Calculated properties

Li₂CdCl₂Br₂ (space group Cmmm)
functional: hybrid DFT (HSE06)
remark: without LO-TO splitting
top zone-centre optical mode: 292 cm⁻¹

Au₃AsTe₄ (space group I4̄2m), (001) biaxial strain, ε∥ = +2.25%, ε⊥ = 0
functional: PET-OMAD-S (machine-learned potential)
remark: without LO-TO splitting
top zone-centre optical mode: 160 cm⁻¹

AuCu2Zn (space group I4/mmm)
functional: PET-OMAD-S (machine-learned potential)
remark: without LO-TO splitting
top zone-centre optical mode: 201 cm⁻¹

GaAlBAs₃ (space group P3m1)
functional: PET-OMat-S (machine-learned potential)
remark: without LO-TO splitting
top zone-centre optical mode: 610 cm⁻¹

NaKSe (space group F4̄3m)
functional: DFT (PBEsol)
remark: without LO-TO splitting
top zone-centre optical mode: 154 cm⁻¹

KCuGaBO₄ (space group I4̄)
functional: MACE-MPA-0 (machine-learned potential)
remark: without LO-TO splitting
top zone-centre optical mode: 826 cm⁻¹

Cs₃BO₃ (cesium orthoborate) (space group P6₃/m)
functional: MACE-MPA-0+D3(BJ) (machine-learned potential)
remark: without LO-TO splitting
top zone-centre optical mode: 1118 cm⁻¹

Fe₃SnAl₂ (space group P4/mmm)
functional: DFT (PBEsol)
remark: without LO-TO splitting
top zone-centre optical mode: 336 cm⁻¹

CdCl₂ (cadmium chloride) (space group I4̄2d)
functional: DFT (PBEsol)
remark: without LO-TO splitting
top zone-centre optical mode: 274 cm⁻¹

Cd₅PbS₄Se₂ (space group P3m1)
functional: DFT (PBEsol)
remark: without LO-TO splitting
top zone-centre optical mode: 296 cm⁻¹

InScMo₂O₈ (space group P3̄m1)
functional: DFT (r2SCAN)
remark: without LO-TO splitting
top zone-centre optical mode: 980 cm⁻¹

LaNiBi (space group F4̄3m), applied [001]–[110] shear of +3.6%
functional: hybrid DFT (HSE06)
remark: without LO-TO splitting
top zone-centre optical mode: 141 cm⁻¹